DFT results

crystal  symmetry  theory  magnitude of the Mn spin magnetic moment with spin-orbit coupling [μ_B]
GaPtMnTi  F-43m, #216  DFT-r2SCAN  3.47